Simulation summary

* monoclinic ZrO2 [P21/c], Ge on Zr's site, net spin 1 μB at charge -1 and 0 μB at charge -2: r²SCAN + one-dimensional multiphonon theory with HSE06 coupling (remark: one charge is never the lowest (negative U); the host also self-traps holes; other routes probably dominate; such values missed their lab check badly, and real capture can be far faster) direct multiphonon capture cross-section at 300 K (hole capture at charge -2) 6.6e-21 cm²
* the aqueous cleavage of the Si-O bond of Si(OSiH3)F2-OSiH3 (a cluster model of SiO2) by water, 3 further explicit waters, in pure water, associative path: B3LYP-D4/C-PCM (remark: this method missed its lab check) Gibbs energy rise at 25 °C (between the two points that set ωB97M-V's barrier) 48.9 kJ/mol
* the fcc Cu(111) / Rh2Si-terminated MnP-type RhSi(101) junction, listed from the bottom up, matched at 20:4 surface cells, strained by up to 1.8%, each crystal's close-packed rows turned from the last one's by 10°: r2SCAN (remark: an idealized interface) interlayer spacing (between the lower Cu and the upper RhSi) 2.25 Å, shortest Cu-Si distance (between the lower Cu and the upper RhSi) 2.35 Å, shortest Cu-Rh distance (between the lower Cu and the upper RhSi) 2.43 Å
* a-Ga2O3, Ga atom (bonded to 4 O; 1.91 Å from the defect) at an O vacancy (charge +2; the missing O was bonded to 3 Ga; nearest metals Ga at 1.9 Å, Ga at 2.0 Å, Ga at 2.1 Å, Ga at 2.7 Å and Ga at 2.9 Å): r2SCAN (remark: not checked against measurements; a learned potential made the glass; without the cell's charged background, about 0.2 eV higher per unit of positive charge; with the core hole its sign may differ) initial-state Ga 1s binding-energy shift (relative to its element's mean in the defect-free film) 0.34 eV, initial-state Ga 1s binding-energy shift (relative to the same atom without the defect) 0.06 eV
* Ge4Se3S [P-1], As on Se's site, an ordered alloy, on the 2i site with 3 Ge neighbours at a mean 2.57 Å: r²SCAN+rVV10 unpaired electrons (charge 0) 1, unpaired electrons (charge -1) 0.0, local moment on the As atom (charge 0, in its PAW sphere) 0.09 μB
* HfCl4 adsorbed on bare zinc-blende ZnS(110), coverage 0.82 per nm², intact: ωB97M-V//r²SCAN+rVV10 (remark: the same calculation in r2SCAN+rVV10 missed its lab check) adsorption energy (negative if bound) -1.39 eV
* the aqueous equilibrium [SiO2F(OH)]²⁻ + HF ⇌ [SiO2F2]²⁻ + H2O: PBE0-D3(BJ)/SMD//B3LYP-D4 with 12 explicit outer waters (remark: not checked against measurements, and ωB97M-V/SMD's mean absolute error on binding constants is 1.8 log units) log10 of the equilibrium constant at 25 °C 4.6
* 3C-SiC [F-43m], interstitial Ti, charge +4, no free-carrier scattering, 1e20 defects/cm³: r²SCAN + T-matrix and Boltzmann transport (remark: this method missed its lab check on dopants that give free carriers; the defect's scattering is probably a little low; may not be converged in the phonon mesh) lattice thermal conductivity at 300 K (free paths limited by boundaries to 20 nm) 24.8 W/(m K), lattice thermal conductivity at 300 K (free paths limited by boundaries to 100 nm) 50.1 W/(m K), lattice thermal conductivity at 300 K (free paths limited by boundaries to 1000 nm) 94.5 W/(m K)
* bcc Mo symmetric tilt GB (Σ57, rotation axis [1-10], GB plane (227)): PBEsol (remark: the same calculation in r2SCAN missed its lab check) grain boundary energy 2.158 J/m²
* 4H-SiC (P63mc) doped with arsenic to 1.0×10²¹ cm⁻³ (2.08% of the carbon sites), periodic array of neutral dopants, site beside 4 Si (hexagonal), at the undoped r2SCAN lattice, site symmetry 3m, no spin-orbit coupling: HSE06 on r²SCAN geometries (remark: this method missed its lab check; another form is close in energy, and other methods may prefer it) calculated change in the band gap on doping (between the host-like band edges) -0.139 eV
* bare Ru(0001) slab, reaction Ru(EtCp)(dmpd) → C14H19Ru* + H* (by C-H scission; Ru(EtCp)(dmpd) = (2,4-dimethylpentadienyl)(ethylcyclopentadienyl)ruthenium) at a full inhibitor layer of butylphosphonic acid (bound by BuPO3H2 → PC4H10O3* + ½ H2; 5.7 per nm²), less one molecule per cell,, 1.57 nm² cell, gas at 10 Pa: transition-state theory on r²SCAN+rVV10 (remark: not checked against measurements; a higher saddle may lie on the way; a product has no bond to the surface, and might desorb; an unconfirmed saddle; the reference layer relaxed to a lower form; with estimated vibrations) log10 of the reverse rate constant in s⁻¹ (250 °C) -6.6
* gas-phase dissociative electron attachment e⁻ + SiHMe(OEt) → SiHMe⁻ + OEt: ωB97M-V//ωB97X-D3(BJ) (remark: not checked against measurements; a structure keeps a stray imaginary mode) thermochemical threshold energy at 0 K 2.98 eV
* OH-terminated amorphous SiO2 (4.1 OH nm⁻²), reaction O-H* + Ta(NMe2)5 → O-Ta(NMe2)4* + HNMe2 (Ta(NMe2)5 = pentakis(dimethylamido)tantalum) at a full inhibitor layer of bis(dimethylamino)dimethylsilane (bound by SiMe2(NMe2)2 + H* → SiC4H12N* + C2H7N; 2.1 per nm²), 1.45 nm² cell: r²SCAN+rVV10 (remark: not checked against measurements; one patch of a glass that a learned potential made; the slab has a lower form) reaction energy (from the separated reactants to the adsorbed products) 0.07 eV, reaction energy (from the separated reactants to the separated products) 0.68 eV
* otherwise H-covered Ge(110), band of the Si-H stretch of SiH3 bonded to Ge (one mode per cell) at the reacting site before the step SiH3* → SiH* + H2(g) (at two bonded surface atoms (Ge-SiH3 and Ge-H)), 1.4 nm² cell: PBEsol mean length of the stretching bonds 1.496 Å
* Ga vacancy plus added H near the amorphous HfO2/amorphous InGa3Zn2O8 interface, 3.0 Å into the amorphous InGa3Zn2O8 from interface 1: HSE06 (remark: one site in one model; a metastable level; the glass itself may hold the carrier; the passivant doesn't stay bonded at the defect; the defect moves or rebonds away from this site; includes a wider rearrangement of the stack; its depth differs with its charge; this method missed its lab check) transition level above valence band of amorphous InGa3Zn2O8 (+2/+1) 0.70 eV
* two-atom system of uncharged Ne and Xe in free space, lowest electronic state found, relative to the separate atoms: scalar-relativistic CCSD(T) (remark: the same calculation in r2SCAN missed its lab check on noble gases' repulsion below 80 eV) interaction energy (3.25 Å apart) 0.024 eV
* a-Si3N4 with 4.3 NH2/nm² and 4.3 NH/nm², N atom (in C6H18HfN3; bonded to 2 C and Hf; N-C 1.45 Å, N-Hf 2.02 Å) of the adsorbed product of the step N-H* + Hf(NMe2)4 → N-Hf(NMe2)3* + HNMe2, coverage 0.86 per nm²: HSE06 ΔSCF on r²SCAN+rVV10 geometries (remark: not checked against measurements; one small patch, and a learned potential made the glass; the surface is metastable, as it has a lower form; the product may have lower forms) core-level N 1s binding-energy shift (relative to N bonded to 2 C and Hf in gaseous Hf(NMe2)4) -0.76 eV
* ZrSiO4 [I41/amd], vacancy of Si, charge -1, spin 1/2, about C1 symmetry, nucleus: Zr with 8 O at 1.98 to 2.39 Å, 3.21 Å from the atom with the most spin: PBEsol on HSE06 geometries (remark: the state is in doubt; the isotropic part lacks core polarization) axial ⁹¹Zr hyperfine coupling b (A∥ = a + 2b) 0.13 MHz
* bare TiN(100), reaction Zr(NMe2)4 → C8H23N4Zr* + H* (by C-H scission, on the surface's metal atoms; Zr(NMe2)4 = tetrakis(dimethylamido)zirconium) at a full inhibitor layer of acetic acid (bound by AcOH → C2H3O2* + ½ H2; 5.6 per nm²), 1.78 nm² cell, gas at 10 Pa: transition-state theory on r²SCAN+rVV10 (remark: not checked against measurements; from a constrained structure, not a true saddle; its electronic state is in doubt; the final products' energy is unknown; with estimated vibrations) log10 of the net rate per site in s⁻¹, ignoring competing reactions (150 °C) -36.7, log10 of the net rate per site in s⁻¹, ignoring competing reactions (250 °C) -31.1, log10 of the net rate per site in s⁻¹, ignoring competing reactions (350 °C) -27.3
* Ag [Fm-3m], freestanding 3.08 nm thick membrane with (111) surface orientation, made, 13 atomic layers, 300 K, current along [1-21]: PBEsol on rescaled r²SCAN geometries (remark: not checked against measurements) ballistic conductance per width 33.7 G₀/nm, ballistic conductance per cross-sectional area 0.858 ×10¹⁵ S/m², ratio to the bulk's ballistic conductance per area 0.968, ratio to the bulk's conductivity (at the same constant relaxation time) 0.939
* Te⁻ production from gas-phase TeCl by electron attachment with Cl atom loss: B2GP-PLYP-D3(BJ)//ωB97X-D3(BJ) (remark: not checked against measurements) thermochemical threshold energy at 0 K 0.73 eV
* two H trapped at one O vacancy in amorphous In–Zn–O with an In:Zn cation ratio of 5:1, mean over sites: DD-PBE0 + transition-state theory with r²SCAN prefactors (remark: a learned potential made the glass; not checked against measurements; a larger cell would probably lower r2SCAN's barrier at some sites) log10 of the lowest-barrier hop's rate per second (charge 0, from two H on metals to one H on metal and a hydroxyl, at 100 °C) 0.0, log10 of the lowest-barrier hop's rate per second (charge 0, from two H on metals to one H on metal and a hydroxyl, at 250 °C) 3.8, log10 of the lowest-barrier hop's rate per second (charge 0, from two H on metals to one H on metal and a hydroxyl, at 400 °C) 5.9
* amorphous MoO3 with 4.1 × 10¹⁴ OH/cm² (model of Mo native oxide), reaction Ru(tmm)(CO)3 → Ru(tmm)(CO)2* + CO (Ru(tmm)(CO)3 = tricarbonyl(trimethylenemethane)ruthenium) at a full inhibitor layer of acetic acid (bound by AcOH + OH* → C2H3O2* + H2O; 4.1 per nm²), 1.46 nm² cell: rev-vdW-DF2//r²SCAN+rVV10 (remark: not checked against measurements; a structure isn't fully relaxed; one patch of a glass that a learned potential made; the reference layer relaxed to a lower form) reaction energy (from the separated reactants to the adsorbed products) 0.61 eV, reaction energy (from the separated reactants to the separated products) 0.76 eV
* atomic H adsorbed on Si-terminated CoSi2(111) precovered with 4.0 (Cp) per nm², 1.49 nm² cell: rev-vdW-DF2 shortest bond from adsorbate H to surface Co 1.52 Å, shortest bond from adsorbate H to surface Si 1.88 Å
* elementary step AlHF* + * → AlF* + H* on W(110): optB88-vdW//rev-vdW-DF2 (remark: this method puts whole depositions too far uphill) reaction energy (each species adsorbed separately) -0.13 eV
* atomic F adsorbed on fluorinated bixbyite In2O3(111), with 3.4 bridging F per nm², coverage 0.56 per nm²: rev-vdW-DF2//r²SCAN+rVV10 (remark: not checked against measurements; a self-trapped state could be lower; the gap nearly closes, so it's sensitive to the cell and method) adsorption energy (negative if bound) -2.52 eV, adsorption energy (against half a free F2 molecule) -1.34 eV
* Al2O3 on the cation-terminated (001) face of In0.5Ga0.5As, model's 5 O atoms bonded to two Al and one Ga in the amorphous Al2O3 in a stack: PBEsol on HSE06 geometries (remark: atoms' shifts narrowly missed their lab check; one small model of the interface; the alloy is an ordered stand-in) mean initial-state O 1s binding-energy shift (relative to the mean line inside the amorphous Al2O3) 0.67 eV, lowest initial-state O 1s binding-energy shift (relative to the mean line inside the amorphous Al2O3) 0.39 eV, highest initial-state O 1s binding-energy shift (relative to the mean line inside the amorphous Al2O3) 1.14 eV
* InP [F-43m], in compression along [110], other stresses relaxed: r2SCAN (remark: past the first instability in r2SCAN) volume change (at 21% compressive strain) -10.4 %, volume change (at 22% compressive strain) -9.5 %
* amorphous phase of In-Ga-Zn-O with 1:2:1 cation stoichiometry, O atom (neighbours Ga at 1.83 Å (which has 4 O), Ga at 1.89 Å (4 O), Zn at 1.92 Å (4 O); 2.41 Å from the defect) at an O vacancy (charge 0; the missing O was bonded to 3 Ga; nearest metals Ga at 1.5 Å, Ga at 1.7 Å, Ga at 2.6 Å, Ga at 3.4 Å and Zn at 3.4 Å): r²SCAN ΔSCF (remark: not checked against measurements; a learned potential made the glass) core-level O 1s binding-energy shift (relative to its element's mean in the defect-free film) 0.40 eV
* m-HfO2, oxygen self-interstitial adjacent to a silicon-on-hafnium substitution (O(i)–Si(Hf)), charge -1, spin 1/2, about C1 symmetry, nucleus: Hf with 7 O at 2.04 to 2.27 Å, 2.14 Å from the atom with the most spin: HSE06 (remark: this charge is never the stable one; the isotropic part lacks core polarization) isotropic ¹⁷⁷Hf hyperfine coupling a -9.06 MHz, axial ¹⁷⁷Hf hyperfine coupling b (A∥ = a + 2b) -0.55 MHz
* R-type H-MoTe2 homobilayer undergoing interlayer translation from AbA BcB to AbA CaC registry, under a vertical pressure of 8 GPa, sites lettered from the bottom, anions in capitals: rev-vdW-DF2 (remark: the same calculation in r2SCAN+rVV10 missed its lab check; sensitive to the choice of valence shells) width of a shear domain wall (Frenkel-Kontorova model) 1.59 nm
* the reaction MoF2* → MoF* + F* on Si-terminated hexagonal MoSi2(10-11): optB88-vdW//rev-vdW-DF2 (remark: the same calculation in rev-vdW-DF2 missed its lab check; the saddle has no imaginary mode on a rigid slab; the surface itself rearranges; the saddle is mainly another motion than the bond's breaking) activation barrier from the adsorbed reactant 0.36 eV